Simulation summary

compound, space group, case, theory, remark, result
K₂PbSn₂Se₄, "C2/m, no. 12", "(010) surface plane, 4.2 Å film", HISS+SOC, -, calculated Eg 1.77 eV
h-tungstic oxide, "P6₃/mcm, no. 193", "N substitutional on O (N_O) (next to 1 W), 1 in 18", r2SCAN+rVV10, -, cell spin magnetic moment 1 μ_B; maximum spin magnetic moment on a single atom 0.600 μ_B
PdAuO₂, "P6₃/mmc, no. 194", -, DFT-r2SCAN, -, lattice parameter along the a axis 3.227 Å; lattice parameter c 12.02 Å
potassium azide (KN₃), "R3̄m, no. 166", "(112̄0) surface plane, 6.2 Å film", DFT-HSE06, -, calculated smallest valence-to-conduction band gap at the same k-point 4.628 eV
YAuO, P4/nmm, "(100) surface, 7.6 Å film", r2SCAN+rVV10, -, calculated smallest valence-to-conduction band gap at the same k-point 0.929 eV
Ge₄Si₃, "Cm, no. 8", "C substitutional on Ge (C_Ge) (site 6 of 8), 1 in 24", DFT-HSE06, doubtful: it includes the strain energy of another functional's geometry, substitutional energy 1.95 eV
MgBe₂P₂, "P3̄m1, no. 164", "(112̄0) surface plane, 10.9 Å film", DFT-HSE06, -, nearest-neighbor distance averaged over all atoms 2.245 Å; vertical distance between the film's topmost and bottommost nuclei 9.287 Å; smallest interatomic separation 2.107 Å
Ti₅C₃P₂, "R3̄m, no. 166", "Si substitutional on C (Si_C) (site 1 of 2), 1 in 12", r2SCAN-L, -, "near-Fermi-level density of states (DOS, window half-width ≈ 0.4 eV) 0.406 states/eV per atom"
Hf₅MoRu₄, "P4/mmm, no. 123", "(110) surface plane, 9.1 Å film", PET-OMat-S (machine-learned potential), -, surface energy per unit area 2.14 J/m2
Al5P3As2, Cm, -, mBEEF, -, hole effective mass (harmonic mean over directions) 0.373 m₀
Ti₄Ir₃, "P1̄, no. 2", "neutral Ir vacancy (V_Ir) (site 3 of 3), 28-atom cell", OFR2, -, "near-Fermi-level density of states (DOS, window half-width ≈ 0.4 eV) 0.819 states/eV per atom"
W₂Sn₂TeS₇, "P1, no. 1", -, BEEF-vdW, -, "near-Fermi-level density of states (DOS, window half-width ≈ 0.4 eV) 0.380 states/eV per atom"
6R-tantalum(IV) sulfide, "R3m, no. 160", "Bi substitutional on S (Bi_S) (site 4 of 4), 1 in 16", SevenNet-0 (machine-learned potential), doubtful: it includes the strain energy of another functional's geometry, substitutional energy 1.49 eV
VW3N4, Pmm2, "neutral W vacancy (site 2 of 3), 32-atom cell, from the pure elements", DFT-PBEsol, -, formation enthalpy -1.59 eV
Mn₃Fe, -, "slab cut parallel to the (0001) plane, about 12 Å thick ({0001} on the underlying hexagonal axes), with Sn for the outermost Fe", HISS, -, "near-Fermi-level density of states (DOS, window half-width ≈ 0.2 eV) 0.453 states/eV per atom"
Ta₃MoAs₄P₄, "Cm, no. 8", -, DFT-PBEsol, -, "near-Fermi-level density of states (DOS, window half-width ≈ 0.4 eV) 0.321 states/eV per atom"
Ru₂Co₃Ni₅, "P3m1, no. 156", -, DFT-HSE06, doubtful, E_form 0.07 eV/atom
4H-zinc(II) sulfide, -, "Te substitutional on S (Te_S) (site 1 of 2), 1 in 16", DFT-PBEsol, -, substitutional energy 1.40 eV
RhCo₂Ni, "I4/mmm, no. 139", "(100) surface plane, 3.6 Å film", DFT-r2SCAN, -, nearest-neighbor distance averaged over all atoms 2.445 Å; vertical distance between the film's topmost and bottommost nuclei 1.951 Å; smallest interatomic separation 2.434 Å
Sr2MoO5, C2/m, "Pb substituting for Sr (6-fold site), 1 in 8", DFT-HSE06, -, substitutional energy 3.49 eV
Ti₄AlSiC₂, "P6̄m2, no. 187", "Ta substitutional on Ti (Ta_Ti) (site 1 of 2), 1 in 16", SevenNet-0 (machine-learned potential), -, substitutional energy 0.17 eV
MnPd₃Ga₂, "P4/mmm, no. 123", "neutral antisite Ga on the Mn sublattice (Ga_Mn), 24-atom cell", DFT-r2SCAN, -, mean radial shift ⟨Δr⟩ of the defect's first neighbours (negative if inward) -0.014 Å; maximum change in position of a host atom 0.068 Å
HfFeB₄, "Cmmm, no. 65", "neutral B vacancy (V_B) (site 3 of 3), 24-atom cell, from the pure elements", r2SCAN+rVV10, -, formation enthalpy 2.11 eV
ZnMoF6, R-3, "(11-20) surface, 7.8 Å film", HSE12s, doubtful: it includes the strain energy of another functional's geometry, surface energy per unit area 0.72 J/m2
Y2Rh3Ge, R-3m, "Si substituting for Ge, 1 in 4", DFT-HSE06, -, substitutional energy -0.46 eV
Sn₂Ge₄TeS₅, "Pm, no. 6", -, DFT-PBEsol, -, formation energy referenced to the P21/m phases of SnGe₂Te₃ and SnGe₂S₃ 25.12 meV atom⁻¹
ZnPS₃, -, free-standing 2D crystal, HSEsol, -, calculated maximum gap around the Fermi energy 4.013 eV; calculated highest occupied to lowest unoccupied eigenvalue gap 4.013 eV
Pt₇Ag₆, "R3̄m, no. 166", "(101̄1) surface plane, 4.5 Å film", r2SCAN+SOC, -, electron work function 4.79 eV
epsilon-iron monosilicide, "P2₁3, no. 198", "Ir substitutional on Si (Ir_Si), 6.25% Ir", BLYP, "doubtful: the moment doesn't fit the electron count, so bands are partly filled on this k-mesh", cell spin magnetic moment 13.89 μ_B; maximum spin magnetic moment on a single atom 1.903 μ_B
BaIrSO, P21/m, -, DFT (LDA), -, calculated Eg 0.00 eV
ScTl₂InBr₆, "R3, no. 146", "neutral antisite Sc on the Tl sublattice (Sc_Tl) (site 2 of 2), 30-atom cell, from the pure elements", DFT-r2SCAN, "doubtful: the run may have ended in a false, metastable or unconverged electronic or spin state", formation enthalpy -0.06 eV
In₅AlSb₆, "P4̄m2, no. 115", "Bi substitutional on Sb (Bi_Sb) (site 2 of 3), 1 in 24", B3PW91, -, calculated maximum gap around the Fermi energy 0.581 eV; calculated highest occupied to lowest unoccupied eigenvalue gap 0.581 eV